Calculated properties

hybrid DFT (HSE06) run on gallium(III) phosphide, Au_Ga, charge +1, spin 3/2, about Td symmetry, nucleus: P with 4 Ga at 2.36 to 2.37 Å, 5.95 Å from the atom with the most spin, mean of 12 alike (remark: the ground state is unsure; the isotropic part lacks core polarization) finished: isotropic ³¹P hyperfine coupling a = 10.4 MHz, axial ³¹P hyperfine coupling b (A∥ = a + 2b) = 5.45 MHz
rev-vdW-DF2 run on cleavage of CF₂C(O)CC(CF₃)O* into CF₃C(O)CC(CF)O* and F* on the Al/Cu-terminated (101) surface of θ-phase CuAl₂ (remark: this method missed its lab check; the surface itself rearranges) finished: activation barrier from the adsorbed reactant = 0.51 eV
ωB97M-V/SMD//B3LYP-D4 with no outer waters run on aqueous [Au(C3H3O4)(H2O)], linear, singlet, ligand bound by 1 carboxyl O, protonated at carboxyl O; ligand, in any protonation state: malonate finished: Wiberg bond order from Au to the ligand's carboxyl O = 0.38, Wiberg bond order from Au to water = 0.29
hybrid DFT (HSE06) run on silicon, Ga_Si-Se_Si pair, charge 0, spin 1/2, about C3v symmetry, nucleus: Si with 4 Si at 2.36 Å, 5.83 Å from the atom with the most spin, mean of 6 alike (remark: probably depends on the cell's size; the isotropic part lacks core polarization) finished: isotropic ²⁹Si hyperfine coupling a = -19.2 MHz, axial ²⁹Si hyperfine coupling b (A∥ = a + 2b) = -0.50 MHz
PBEsol on HSE06 geometries run on Al₂O₃ film on the As-terminated GaAs(001) substrate, As dangling bond (backed by two Ga) (charge -1; 0.5 Å into the GaAs from the interface; nearest its centre are As at 0.0 Å, Ga at 2.4 Å and Ga at 2.5 Å) in a stack (remark: atoms' shifts narrowly missed their lab check; one small model of the interface) finished: initial-state Al 2p binding-energy shift caused by the defect (one atom 3.5 Å from the defect's centre) = -0.24 eV, initial-state O 1s binding-energy shift caused by the defect (one atom 3.6 Å from the defect's centre) = -0.38 eV, initial-state Al 2p binding-energy shift caused by the defect (one atom 3.7 Å from the defect's centre) = -0.33 eV, initial-state As 3d binding-energy shift caused by the defect (one atom 3.8 Å from the defect's centre) = -0.26 eV, initial-state O 1s binding-energy shift caused by the defect (one atom 3.8 Å from the defect's centre) = -0.27 eV, initial-state Al 2p binding-energy shift caused by the defect (one atom 3.9 Å from the defect's centre) = -0.40 eV
r2SCAN+rVV10 run on a 4-atom Bi cluster on monolayer MoSe2, lowest form found, unreacted with the surface (remark: this method missed its lab check) finished: binding energy per atom against isolated adatoms (positive if bound) = 1.81 eV, energy to detach one atom as an isolated adatom = 3.08 eV, binding energy per atom against free atoms (positive if bound) = 2.14 eV, energy to split into adsorbed clusters of 2 and 2 atoms = 3.22 eV
rev-vdW-DF2 run on CH₃C(C)NC adsorbed on (110)-oriented, Al/Co-terminated CoAl after predeposition of 14.3 Al atoms per nm², 0.91 nm² surface supercell finished: shortest bond from adsorbate C to surface Al = 1.96 Å, longest C-N bond length within the adsorbate = 1.38 Å, longest C-C bond length within the adsorbate = 1.51 Å, C-H bond length within the adsorbate = 1.10 Å
hybrid DFT (HSE06) run on alpha-quartz SiO2 [P3221], Al on Si's site next to Sn on Si's site, net spin 0 μB at charge -1 and 1 μB at charge -2 (remark: the same atoms are lower as another defect; the pair isn't bound at some charges; from an extrapolated curve; such values missed their lab check) finished: relaxation energy (charge -2, from the geometry of charge -1) = 2.04 eV, Huang Rhys factor (charge -2, from the geometry of charge -1) = 68